Computed values

- molecularly adsorbed cyclohexa-1,3-diene on cobalt (0001), chd: 1,3-cyclohexadiene: RPBE//rev-vdW-DF2 (remark: the same calculation in rev-vdW-DF2 missed its lab check) adsorption energy, with more negative values meaning stronger binding 0.02 eV, E_form using CH4 gas and H2 gas as references 7.28 eV
- SiF4 on α-quartz SiO2(0001) with 9.7 geminal silanols per nm², molecular adsorption, coverage 0.70 nm⁻²: rev-vdW-DF2//r2SCAN+rVV10 (remark: the same calculation in r2SCAN+rVV10 missed its lab check) Ead (negative values indicate attraction to the surface) -0.22 eV
- SiH3F/PtSi(011), Si-terminated, axes b < a < c: rev-vdW-DF2 (remark: this method missed its lab check) adsorption energy, with more negative values meaning stronger binding -0.25 eV, ΔE_form with HF, SiH4 and H2 gases as the energy reference -1.35 eV
- OH adsorbed on a free monolayer of MoS2, coverage 0.72 per nm², intact: ωB97M-V//r2SCAN+rVV10 (remark: not checked against measurements) Ead (negative values indicate attraction to the surface) -0.21 eV
- O3 adsorbed on amorphous Si3N4 with 4.3 NH2 and 4.3 NH per nm², molecular adsorption, coverage 0.86 nm⁻²: r2SCAN+rVV10 (remark: not checked against measurements; one small patch, and a learned potential made the glass; the surface is metastable, as it has a lower form; at best metastable, as a reacted form is lower in r2SCAN+rVV10) Ead (negative values indicate attraction to the surface) -1.44 eV
- cyclo[CH2CH2CH2CH2CH2] adsorbed on Ru(10-11): optB88-vdW//rev-vdW-DF2 (remark: the same calculation in rev-vdW-DF2 missed its lab check) adsorption energy, with more negative values meaning stronger binding -0.75 eV, E_form using CH4 gas and H2 gas as references 2.73 eV
- AlH3(N(CH3)3) adsorbed on Al/Ni-terminated NiAl(110) precovered with 4.3 CO per nm², 0.94 nm² of surface per periodic cell: optB88-vdW//rev-vdW-DF2 (remark: the same calculation in rev-vdW-DF2 missed its lab check on clean surfaces) adsorption energy, with more negative values meaning stronger binding -2.03 eV, shift in adsorption energy vs. the clean surface (positive if weaker) -0.20 eV
- RhCl(PF3)2 adsorbed on Rh(211): r2SCAN+rVV10//rev-vdW-DF2 (remark: the same calculation in rev-vdW-DF2 missed its lab check; a bond is so stretched that an adsorbate may be little more than its pieces; some starts fell apart, so it may be short-lived; the slab's lower magnetic state isn't used) adsorption energy, with more negative values meaning stronger binding -4.80 eV, formation energy E_f with respect to solid rhodium and gaseous HCl, HF, PH3 and H2 -7.95 eV